Calculated properties

[r2SCAN+rVV10] otherwise Cl-passivated Si(001)-(2 × 1) surface, reaction B(CH3)3(g) → B(CH3)2* + CH3* (dissociative adsorption) at the two atoms of one dimer (bare Si and bare Si), 2.36 nm² cell (remark: so low a frequency is only rough): imaginary wavenumber of the transition state (lower limit) = 48 1/cm
[r2SCAN meta-GGA] amorphous In-Ga oxide (In:Ga = 1:5), In atom (bonded to 6 O; 2.36 Å from the defect) at an O vacancy (charge +2; the missing O was bonded to 1 In and 2 Ga; nearest metals Ga at 2.1 Å, Ga at 2.3 Å, In at 2.4 Å, Ga at 3.1 Å and Ga at 3.2 Å) (remark: not checked against measurements; a learned potential made the glass; includes a lasting rearrangement of the glass; without the cell's charged background, about 0.2 eV higher per unit of positive charge; with the core hole its sign may differ): ΔEB(In 1s, initial state) with respect to the pristine-film In average = 0.31 eV, initial-state ΔBE(In 1s) vs. the same atom without the defect = 0.13 eV
[ωB97M-V/SMD//B3LYP-D4] neutral In–As bond hydrolysis in In(OH)2(H2O)–AsH2 (InAs cluster model) in water, 1 further explicit water, in pure water, hydrolysis (remark: this method missed its lab check; the change with temperature is unreliable; the metal has fewer neighbors than in many solids, so may react far more easily than its film; the metal may hold too few waters; ωB97M-V's barriers on metals are below measured ones): effective activation Gibbs energy at 80 °C (maximum rise above the lowest preceding minimum, reactants included) = 113.1 kJ/mol, log10 of the Eyring rate constant per bond (s⁻¹) in pure water at 80 °C = -3.9, effective activation Gibbs energy at 160 °C (maximum rise above the lowest preceding minimum, reactants included) = 125.3 kJ/mol, log10 of the Eyring rate constant per bond (s⁻¹) in pure water at 160 °C = -2.2
[PBEsol on HSE06 geometries] zinc blende carborundum, substitutional Mg on the Si site, 3C polytype, charge +1, spin 3/2, about Td symmetry, nucleus: C with 4 Si at 1.88 to 1.89 Å, 5.97 Å from the atom with the most spin, mean of 12 alike: ¹³C isotropic hyperfine parameter a_iso = 0.40 MHz, ¹³C anisotropic hyperfine parameter b (A∥ = a + 2b) = 0.54 MHz, net spin within the atom's Voronoi cell = 0.015 electrons
[ωB97M-V//ωB97X-D3(BJ)] gas-phase silylation MnCp2 + SiH4 → Mn(SiH3)Cp + CpH: κ_Eck at 100 °C for the highest-lying TS = 4, κ_Eck at 200 °C for the highest-lying TS = 2.3, κ_Eck at 300 °C for the highest-lying TS = 1.7, κ_Eck at 400 °C for the highest-lying TS = 1.5
[rev-vdW-DF2] adsorbed WO2Cl2 on tetragonal WSi2(112) (Si termination, 5.6 I/nm² preadsorbed), 1.24 nm² cell (remark: this method missed its lab check on clean surfaces; the surface itself rearranges; the layer rearranges into a lower form than its reference; an adsorbed state may be short-lived; may include a further rebuilding of the surface): chemisorption or physisorption energy (negative if bound) = -1.25 eV
[rev-vdW-DF2] activated complex for nitrogen diffusion into the (10-10) face of ruthenium, the most weakly bound atom of an adsorbed layer of 10.1 N atoms/nm² (7 per cell), with the others left on the surface, between its most stable site on the surface and that up to 2.15 Å deep (remark: the saddle leads to a state with another adatom moved): height of the nitrogen atom over the uppermost atoms of the pristine surface = -0.33 Å, nearest-neighbor N–Ru distance = 1.90 Å, distance from N to its nearest N neighbor in the adlayer = 3.13 Å, N Bader charge = -0.95 e
[r2SCAN meta-GGA] tetragonal barium metatitanate in P4mm, no. 99, substitutional Gd on the Ti site (remark: the perfect host is probably unstable at 0 K): unpaired electron count excluding 4f shells at charge +1 = 0.0, unpaired electron count excluding 4f shells at charge 0 = 1, unpaired electron count excluding 4f shells at charge -1 = 0.0
[PBEsol on HSE06 geometries] monoclinic hafnium(IV) oxide, substitutional Nb on the Hf site paired with substitutional Al on the Hf site, charge +1, spin 1/2, about C1 symmetry, nucleus: O with 3 Hf at 2.03 to 2.16 Å, 2.76 Å from the atom with the most spin (remark: a lower, rearranged state exists): isotropic ¹⁷O hyperfine constant A_iso = -6.30 MHz, anisotropic part b of the ¹⁷O hyperfine interaction (A∥ = a_iso + 2b) = -11.1 MHz, ¹⁷O quadrupolar coupling constant CQ = 1.07 MHz, net spin within the atom's Voronoi cell = 0.070 electrons
[r2SCAN+rVV10] rutile TiO2 with 1 Ti replaced by Mg and 1 oxygen vacancy in a supercell of 8 formula units, lowest arrangement found, (101) film clamped to the lattice of IrO2, space group P1, the ideal rutile cell's axes (remark: not checked against measurements; for one orientation of the dopants; the film keeps a shear from its dopants' order): a = 4.631 Å, unit-cell edge length b = 4.474 Å, unit cell parameter c = 2.995 Å
[LDA + Kubo-Greenwood on PBEsol geometries] Al3Sc (scandium trialuminide) in Pm-3m, no. 221, randomly distributed substitutional P on Al sites, 12.0 per 100 lattice sites, or 16% of the Al sites, atoms at rest, averaged over directions: residual resistivity ρ0 = 80.5 uOhm cm, residual electrical resistivity normalized by defect concentration = 6.7 μΩ cm per % of sites
[RPBE//rev-vdW-DF2] CH3 adsorbed on Si-terminated MnP-structured RhSi(011) (b < a < c) precovered with 12.6 Si nm⁻², 1.58 nm² cell (remark: the same calculation in rev-vdW-DF2 missed its lab check on clean surfaces; the search may have missed a lower arrangement of the layer): chemisorption or physisorption energy (negative if bound) = -2.30 eV, adsorption energy penalty vs. the clean surface (positive = weaker binding) = -0.05 eV
[DD-PBE0 on HSE06 geometries] wurtzite aluminium nitride in P6_3mc, no. 186, H interstitial paired with substitutional Hf on the Al site, charge -1, spin 1/2, about C1 symmetry, nucleus: Al with 4 N at 1.87 to 1.92 Å, 2.97 Å from the atom with the most spin (remark: the isotropic part lacks core polarization): ²⁷Al isotropic hyperfine coupling constant = 11.8 MHz, axial part b of the aluminum-27 hyperfine interaction (A∥ = A_iso + 2b) = 7.96 MHz
[rev-vdW-DF2] COOH adsorbed on Mo(110) precovered with 4.5 N(CH3)2 per nm², 1.12 nm² cell (remark: this method missed its lab check on clean surfaces; the layer rearranges into a higher form than its reference, and a lower one may exist): formation energy w.r.t. H2O(g) + CH4(g) + H2(g) = 1.01 eV, adsorption energy penalty vs. the clean surface (positive = weaker binding) = 0.45 eV
[rev-vdW-DF2] Ni at the coincidence interface of Cu(111) with two sheets of graphene, one solute atom per 0.66 nm², matched at 12:13 surface cells, rotated by 16.1°, graphene strained by -1.5% and -1.5% (remark: the same calculation in r2SCAN missed its lab check; an idealized interface, with no sites tried inside the graphene): change in work of separation per solute atom (Rice-Wang model, solute left on the graphene surface, negative for embrittlement) = 3.34 eV
[rev-vdW-DF2] bare β-Mo2N(001), ordered monolayer of the thiol C4H10S (R-SH → RS* + ½ H2, R = butyl), 5.54 molecules per nm², 1 per cell (remark: this kind of calculation missed its lab check; r2SCAN+rVV10's magnetism here may be an artefact; such changes were mostly too negative): work function shift ΔΦ on coating = -1.40 eV
[r2SCAN meta-GGA] wurtzite AlN:Hf with 6.25% cation-site substitution and 2.08% of cation sites vacant for charge compensation, (0001) film at -2% biaxial strain, one quasi-random Al44Hf3N48 cell, uniform polarization reversal through the layered hexagonal structure (remark: not checked against measurements): polarization reversal barrier = 501.4 meV per formula unit, energy offset of the reversed-polarization state from the starting state, without dopant migration = 3.3 meV per formula unit, spontaneous polarization Ps (half the switched charge along c) = 137.8 μC/cm2
[r2SCAN meta-GGA] RhAl in Pm-3m, Sc migration by the vacancy mechanism, on Al's site, paired with a vacancy of Al (remark: not checked against measurements; activation energies built on it missed their lab check): 3D migration barrier = 2.26 eV, E_saddle,max (solute hops) − E_min (solute–vacancy pair) = 2.26 eV
[HSE06-D3(BJ)//r2SCAN+rVV10 with a CCSD(T) cluster correction] α-cristobalite SiO2(101), θ(F) = 4.9 nm⁻², etch step (*O)2SiF2 + H(g) → (*O)SiHF2 + *O• (H• breaking the Si-O back bond, from the Si side; once the site has reacted with 1 HF), 1.63 nm² cell (remark: this method missed its lab check on barriers; semilocal DFT tends to lower or remove radicals' barriers): reverse activation barrier, Ea,rev = 0.99 eV
[RPBE on rescaled r2SCAN geometries] one hydrogen atom introduced into the amorphous W2C structure, in one cell, at the most stable site, with nearby atoms W 2.04, W 2.05, W 2.12, W 2.12, W 2.18 Å away, without zero-point energy (remark: not checked against measurements; a learned potential made the glass): lowest site solution energy per atom referenced to gaseous H2 = 0.16 eV
[r2SCAN molecular dynamics] BN (boron nitride) in F-43m, no. 216, struck N lattice atom, bonded to 4 B, 184-atom cell at 0 K, kicked along [1 0.08 0.09], 55° from pointing at a bonded neighbour, on a line that passes 0.5 Å from the N atom 3.6 Å ahead, one trajectory after a recoil of 29.7 eV: excess potential energy over the defect-free crystal at t = 2.78 fs = 4.96 eV, excess potential energy over the defect-free crystal at t = 3.92 fs = 8.29 eV, excess potential energy over the defect-free crystal at t = 5.13 fs = 11.50 eV, excess potential energy over the defect-free crystal at t = 7.83 fs = 16.58 eV, excess potential energy over the defect-free crystal at t = 12.08 fs = 20.69 eV, excess potential energy over the defect-free crystal at t = 17.92 fs = 22.89 eV
[HSE06 on r2SCAN+rVV10 geometries] NaCl-type Al0.75Sc0.25N with 4.17% Ca and 4.17% Si substitution on the cation sublattice, stress-free, one quasi-random Al32Sc12Si2Ca2N48 cell (remark: this method missed its lab check): calculated band gap (counting any defect levels) = 2.6 eV
[r2SCAN+rVV10 with HSE06 band edges] galena (PbS) in Fm-3m, Ca on Pb's site (remark: this method missed its lab check): single stable charge state of the dopant = 0.00 e
[r2SCAN on HSE06 geometries] hexagonal lanthanum sesquioxide, substitutional Y on the La site paired with substitutional Al on the La site, charge -1, spin 1/2, about Cs symmetry, nucleus: La with 7 O at 2.41 to 2.94 Å, 3.64 Å from the atom with the most spin, mean of 2 alike: net spin within the atom's Voronoi cell = 0.106 electrons
[r2SCAN ΔSCF] diamond-cubic germanium, S on a lattice site paired with C on a lattice site, at the measured lattice, charge 0, atom: S with 3 Ge at 2.40 Å, part of the defect (remark: such values missed their lab check, which had only other elements; one k-point can split like atoms by about 0.3 eV): S 2p XPS chemical shift vs. S on the Ge site (q = 0) = 0.25 eV, initial-state contribution to the S 2p core-level shift relative to substitutional S on the Ge site in charge state 0 = 0.17 eV, final-state component of the S 2p CLS (vs. S_Ge with q = 0) = 0.08 eV
[r2SCAN + T-matrix] cubic diamond (carbon), Pd on a lattice site, charge -1, 3 unpaired electrons (remark: not checked against measurements; leaves out scattering by the defect's spin or reorientation): lowest-lying phonon scattering resonance frequency, phase-shift derived, sharp or broad = 5.6 THz
[harmonic transition-state theory on rev-vdW-DF2] Si3H8* dissociation to SiH3SiH2* and SiH3* on the Si-terminated NbSi2(10-12) surface at a precoverage of 5.2 I nm⁻², 1.53 nm² cell (remark: this method missed its lab check on clean surfaces' barriers; the layer rearranges into a higher form than its reference, and a lower one may exist; an adsorbed state may be short-lived; DFT didn't follow the whole path): log10 of the reverse rate constant in s⁻¹ at 300 °C, per site at unit coverages = -2.9
[r2SCAN with HSE06 band edges] ZnInGaO4 (IGZO) in R3m, no. 160, substitutional Si on the O site, on the 3a site with 1 Zn + 3 In neighbours at a mean 2.13 Å, in the growth that favours it most, with chemical potentials relative to the elements of -3.15 eV for Si and -3.07 eV for O (remark: a lower state may be missing; an unsure finite-size correction; not checked against measurements): formation energy in the +5 charge state with the Fermi level at the valence band maximum = -6.53 eV
[LAK on r2SCAN geometries] a-InZnO (In:Zn = 1:3), O atom (bonded to 1 In and 3 Zn; 3.00 Å from the defect) at interstitial H (charge -1; as H on metal; nearest metals Zn at 1.6 Å, Zn at 1.7 Å, Zn at 2.8 Å, Zn at 3.1 Å and Zn at 3.2 Å) (remark: such values missed their lab check; a learned potential made the glass; usually not the lowest form at this charge; includes a lasting rearrangement of the glass): NQCC C_Q for ¹⁷O = 1.10 MHz
[rev-vdW-DF2] the reaction SiH2Cl2* → SiH2Cl* + Cl* on Ru/Si-terminated CsCl-type RuSi(110) precovered with 6.2 CO per nm², 0.97 nm² cell (remark: not checked against measurements; the surface itself rearranges): ΔE_rxn (species adsorbed separately) = 0.07 eV
[RPBE//r2SCAN+rVV10] β-ZrF4 (100) facet, ligand transfer F* + Al(C2H5)3 → C2H5* + AlF(C2H5)2, which hands C2H5 to a top Zr atom (originally bonded to 6 F), 1.54 nm² cell (remark: r2SCAN+rVV10 missed its lab check on barriers; a higher saddle may lie on the way; a lower path may exist; the product has a lower form): overall energy barrier, desorption included (largest energy rise from any state to any later state) = 1.05 eV
[harmonic transition-state theory on rev-vdW-DF2] reaction Al(acac)I* → AlI* + acac* on Al/Cu-terminated θ-CuAl2(101), acac: acetylacetonate (remark: this method missed its lab check on barriers): log10(kf/s⁻¹) at 200 °C = 1.9, log10(kf/s⁻¹) at 300 °C = 4.2, log10(kf/s⁻¹) at 400 °C = 5.8, log10 of the reverse rate constant in s⁻¹ at 300 °C, per site at unit coverages = 8.1